r2SCAN gives orthorhombic terbium palladium germanide TbPdGe<sub>2</sub> [#71] a volume of 19.3 Å^3/atom.